Calculated properties

When MgAgTlSe2 (Cmme) is calculated with r²SCAN+rVV10, the theoretical least direct gap with spin-orbit coupling is 1.43 eV.

We ran r2SCAN on Zn5RhY6 (Cmmm) and found that its absorption of a small sphere in water (400 to 700 nm) is 18 μm²/μm³ and its absorption of a small sphere in water (700 to 1350 nm) is 7.6 μm²/μm³.

We ran r2SCAN on CoTi2Si2 (C2/m) and found that its formation energy is -0.75 eV/atom.

When V6Ca10O25 (P-3) is calculated with r2SCAN, the volume is 13.7 Å³/atom.

We ran r2SCAN on Au4Ba3Ge2 (C2/m) and found that its permittivity at 633 nm (ε1) is -4.4 and its permittivity at 633 nm (ε2) is 16.

We ran r2SCAN on PtSrF5 (C2/c) and found that its states at the Fermi level is 0.12 per eV per atom.

We ran r2SCAN on Pd5Zn6 (Immm) and found that its electrons per atom (filled shells, Pd 4d) is 9.6, its band centre from the Fermi level (filled shells, Pd 4d) is -3.40 eV, its electrons per atom (filled shells, Zn 3d) is 10 and its band centre from the Fermi level (filled shells, Zn 3d) is -7.46 eV.

When 3R-NbSe2 (R3m) is calculated with r²SCAN+rVV10, the bulk modulus is 45 GPa. Experiment gives NbSe2 (P63/mmc) a bulk modulus of 41 GPa.